crystal & symmetry & system & method & remark & result \\
\hline
Ba2ZrGeO6 & Fm-3m & neutral Zr vacancy, 40-atom cell & r2SCAN+D3(BJ)-ATM & doubtful: the moment doesn't fit the electron count, so bands are partly filled on this k-mesh & total spin magnetic moment of the cell 3.333 Bohr magnetons; maximum local spin moment 0.315 Bohr magnetons \\
Y$_3$As$_2$Bi (10$\bar{1}$0) surface & P$\bar{3}$m1, no. 164 & slab thickness = 10.7 Å & r2SCAN+SOC & doubtful: it includes the strain energy of another functional's geometry & surface energy σ 1.61 J m⁻² \\
Cu$_2$GeSeTe$_2$ (100) surface & Imm2, no. 44 & slab thickness = 8.5 Å & vdW-DF-C09 & - & vacuum work function 5.02 eV \\
GaRu$_4$ & I4/m, no. 87 & - & SCAN & - & DOS within ~0.4 eV of E$_F$ 1.134 states/eV per atom \\
Ti3Co2 & P4/mmm & - & PET-OMat-S (machine-learned potential) & - & modulus of rigidity (Hill average) 55.32 GPa; Young's modulus (Voigt–Reuss–Hill average) 146.9 GPa; second-order elastic constant C$_{11}$ 211.3 GPa; second-order elastic constant C$_{12}$ 110.2 GPa; second-order elastic constant C$_{13}$ 109.5 GPa; second-order elastic constant C$_{33}$ 197.7 GPa \\
K2MnCl4Br2 & I4/mmm & Re substituting for Mn, 1 in 4 & r2SCAN & - & substitution energy E$_{sub}$ 1.36 eV \\
Pt$_2$MoSi$_2$Ge (010) surface & Pmc2$_1$, no. 26 & slab thickness = 9.3 Å & TM & - & DOS within ~0.2 eV of E$_F$ 0.537 states/eV per atom \\
Zn$_5$Zr$_2$Sc (100) surface & I4/mmm, no. 139 & slab thickness = 4.4 Å & LDA & - & vacuum work function 3.73 eV \\
Ti3MoRh2 & P-3m1 & (10-10) surface, 11.3 Å film & HSE06 & - & DOS within ~0.2 eV of E$_F$ 0.278 states/eV per atom \\
In$_2$Zr$_9$Mg & P4/mmm, no. 123 & point defect V$_\text{In}^{0}$, pure-element reservoirs, 24-atom supercell & r2SCAN & - & ΔE$_f$ 4.13 eV \\
GeSi$_6$C & Pmm2, no. 25 & point defect As$_\text{Si}$ (site 1 of 6), sublattice concentration 1/48 & SG4 & - & DOS within ~0.4 eV of E$_F$ 0.130 states/eV per atom \\
W5Mo & P4/mmm & - & PBEsol & - & DOS within ~0.4 eV of E$_F$ 0.500 states/eV per atom \\
KZnP & P63/mmc & - & rVV10 & - & calculated minimum vertical band gap 0.741 eV \\
Ti2WCu & P4/mmm & (110) surface, 6.7 Å film & vdW-DF2 & - & DOS within ~0.2 eV of E$_F$ 1.168 states/eV per atom \\
MoSi$_3$C$_4$ & Pmm2, no. 25 & - & PET-MAD-S 1.6 (machine-learned potential) & - & formation energy per atom 0.04 eV atom⁻¹ \\
AlCo$_6$Mo & P$\bar{6}$m2, no. 187 & point defect Mn$_\text{Co}$ (site 2 of 2), sublattice concentration 1/18 & PBEsol & - & unit-cell parameter a 5.017 Å; c-axis lattice parameter 4.011 Å; ⟨d$_{NN}$⟩ (dopant site, 12-fold coordination) 2.503 Å; relative variation of the volume per atom -0.601 % \\